We ran r2SCAN on Ba3LaY2Cu6O14 (Fmm2) and found that its 4d orbital population per Y atom (occupied states) is 1.2, its normalized first moment of the occupied Y 4d projected density of states about EF is -3.95 eV, its 3d orbital population per Cu atom (occupied states) is 9.2, its normalized first moment of the occupied Cu 3d projected density of states about EF is -2.94 eV, its 2p orbital population per O atom (occupied states) is 5.1 and its normalized first moment of the occupied O 2p projected density of states about EF is -3.17 eV.

When BaSr3Ni (I4mm) is calculated with r2SCAN+rVV10, the 5p orbital population per Ba atom (occupied states) is 6.0, the normalized first moment of the occupied Ba 5p projected density of states about EF is -14.34 eV, the 3d orbital population per Ni atom (occupied states) is 9.2 and the normalized first moment of the occupied Ni 3d projected density of states about EF is -1.44 eV.